Simulation summary

## Y8Ag2Ga [C2/m], (110) surface, 9.8 Å film
r2SCAN results
surface energy: 1.2 J/m²

## hexagonal NbSi2, (0001) surface, 13.1 Å thick layer
r2SCAN results
surface energy: 2.4 J/m²

## ordered Cd0.8Hg0.2Se [I-4m2, tetragonal], (100) surface, 4.3 Å thick layer
LDA results
remark: doubtful: it includes the strain energy of another functional's geometry
surface energy: 0.4 J/m²

## Au2BaGeTe4 [I222, orthorhombic], (010) surface, 4.0 Å thick layer
r2SCAN results
surface energy: 0.2 J/m²